DFT results

According to hybrid DFT (HSE06), the Y_Ge-F_O associate in α-quartz GeO2 (charge +1, spin 1/2, about C1 symmetry, nucleus: Ge with 4 O at 1.73 to 1.80 Å, 1.8 Å from the atom with the most spin) (remark: the isotropic part lacks core polarization) has a ⁷³Ge isotropic HF parameter a of 21.7 MHz and a ⁷³Ge dipolar hyperfine constant T (A∥ = a_iso + 2T) of 0.46 MHz.
At the r2SCAN on HSE06 geometries level, Ti_i in diamond-cubic Ge (at the measured lattice, charge +2, spin 1, about C3v symmetry, nucleus: Ge with 4 Ge at 2.44 to 2.52 Å and 1 Ti at 2.92 Å, 2.92 Å from the atom with the most spin, mean of 3 alike) (remark: a mean over unlike nuclei or directions; the isotropic part lacks core polarization) shows a ⁷³Ge isotropic HF parameter a of -2.68 MHz and a ⁷³Ge dipolar hyperfine constant T (A∥ = a_iso + 2T) of -2.21 MHz.